Simulation summary

Formula  Space group  Theory  Result
BaIrGa$_{2}$  R$\bar{3}$m, #166  DFT (PBEsol)  elastic constant C13 36.14 GPa; elastic constant C33 96.81 GPa; elastic constant C44 24.52 GPa; Poisson's ratio (Hill average) 0.320; longitudinal speed of sound in a polycrystal 3.663 km/s; transverse speed of sound in a polycrystal 1.883 km/s
Ti$_{8}$Al$_{2}$C$_{3}$N$_{3}$  P$\bar{3}$m1, #164  r²SCAN+SOC  density of states within about 0.4 eV of the Fermi level 0.311 states/eV per atom